First-principles data

an isolated pair of neutral P and Ag atoms, lowest electronic state found by scalar-relativistic r²SCAN → highest occupied orbital eigenvalue ε_H at 2 Å -5.74 eV, highest occupied orbital eigenvalue ε_H at 2.2 Å -5.73 eV
free pair of neutral niobium and technetium atoms, lowest electronic state found by scalar-relativistic r²SCAN → highest occupied orbital eigenvalue ε_H at 0.7 Å -2.69 eV, highest occupied orbital eigenvalue ε_H at 0.8 Å -3.26 eV, highest occupied orbital eigenvalue ε_H at 0.9 Å -3.52 eV, highest occupied orbital eigenvalue ε_H at 1 Å -3.56 eV, highest occupied orbital eigenvalue ε_H at 1.1 Å -3.55 eV, highest occupied orbital eigenvalue ε_H at 1.2 Å -3.58 eV
free pair of neutral chlorine and rhodium atoms, lowest electronic state found by scalar-relativistic r²SCAN → highest occupied orbital eigenvalue ε_H at 0.6 Å -5.90 eV, highest occupied orbital eigenvalue ε_H at 0.7 Å -6.39 eV, highest occupied orbital eigenvalue ε_H at 0.8 Å -5.50 eV, highest occupied orbital eigenvalue ε_H at 0.9 Å -5.09 eV, highest occupied orbital eigenvalue ε_H at 1 Å -5.02 eV, highest occupied orbital eigenvalue ε_H at 1.1 Å -4.92 eV
free pair of neutral sodium and copper atoms, lowest electronic state found by scalar-relativistic r²SCAN → highest occupied orbital eigenvalue ε_H at 0.45 Å -4.18 eV, highest occupied orbital eigenvalue ε_H at 0.5 Å -3.85 eV, highest occupied orbital eigenvalue ε_H at 0.6 Å -3.69 eV, highest occupied orbital eigenvalue ε_H at 0.7 Å -3.51 eV, highest occupied orbital eigenvalue ε_H at 0.8 Å -3.30 eV, highest occupied orbital eigenvalue ε_H at 0.9 Å -3.35 eV
free pair of neutral chlorine and bromine atoms, lowest electronic state found by scalar-relativistic r²SCAN → highest occupied orbital eigenvalue ε_H at 1.8 Å -6.52 eV, highest occupied orbital eigenvalue ε_H at 2 Å -7.04 eV
free pair of neutral chlorine and lanthanum atoms, lowest electronic state found by scalar-relativistic r²SCAN → highest occupied orbital eigenvalue ε_H at 1.2 Å -2.47 eV, highest occupied orbital eigenvalue ε_H at 1.3 Å -2.38 eV, highest occupied orbital eigenvalue ε_H at 1.4 Å -2.65 eV, highest occupied orbital eigenvalue ε_H at 1.5 Å -2.71 eV, highest occupied orbital eigenvalue ε_H at 1.6 Å -2.51 eV, highest occupied orbital eigenvalue ε_H at 1.8 Å -3.21 eV
an isolated pair of neutral Ba and W atoms, lowest electronic state found by scalar-relativistic r²SCAN → highest occupied orbital eigenvalue ε_H at 2.6 Å -2.62 eV
free pair of neutral copper and molybdenum atoms, lowest electronic state found by scalar-relativistic r²SCAN → highest occupied orbital eigenvalue ε_H at 2.2 Å -4.44 eV
free pair of neutral nitrogen and thallium atoms, lowest electronic state found by scalar-relativistic r²SCAN → highest occupied orbital eigenvalue ε_H at 0.2 Å -3.34 eV, highest occupied orbital eigenvalue ε_H at 0.25 Å -3.55 eV, highest occupied orbital eigenvalue ε_H at 0.3 Å -5.32 eV, highest occupied orbital eigenvalue ε_H at 0.35 Å -6.11 eV, highest occupied orbital eigenvalue ε_H at 0.4 Å -6.32 eV, highest occupied orbital eigenvalue ε_H at 0.45 Å -6.77 eV
an isolated pair of neutral Ne and Re atoms, lowest electronic state found by scalar-relativistic r²SCAN → highest occupied orbital eigenvalue ε_H at 3.25 Å -4.83 eV
free pair of neutral silver and lead atoms, lowest electronic state found by scalar-relativistic r²SCAN → highest occupied orbital eigenvalue ε_H at 0.9 Å -6.42 eV, highest occupied orbital eigenvalue ε_H at 1 Å -6.77 eV, highest occupied orbital eigenvalue ε_H at 1.1 Å -5.84 eV, highest occupied orbital eigenvalue ε_H at 1.2 Å -4.75 eV, highest occupied orbital eigenvalue ε_H at 1.3 Å -4.94 eV, highest occupied orbital eigenvalue ε_H at 1.4 Å -5.20 eV
free pair of neutral nickel and strontium atoms, lowest electronic state found by scalar-relativistic r²SCAN → highest occupied orbital eigenvalue ε_H at 0.6 Å -2.90 eV, highest occupied orbital eigenvalue ε_H at 0.7 Å -3.32 eV, highest occupied orbital eigenvalue ε_H at 0.8 Å -3.49 eV, highest occupied orbital eigenvalue ε_H at 0.9 Å -3.55 eV, highest occupied orbital eigenvalue ε_H at 1 Å -3.52 eV, highest occupied orbital eigenvalue ε_H at 1.1 Å -3.46 eV